Simulation summary

* Al4Co4Ni4CuAg3 (space group #71): HSE03 (remark: doubtful: it relaxed to a cell whose proportions differ from the given one's by over 8%) D(E) averaged from about 0.4 eV below to about 0.4 eV above EF 0.345 states/eV per atom, spin polarisation in the vicinity of the Fermi level -6.66 %, largest local spin magnetic moment μ_spin 1.941 μ_B, energy relative to the composition-weighted average of AlCoNiCu and AlCoNiAg in their Pmmm forms 4.287 meV per atom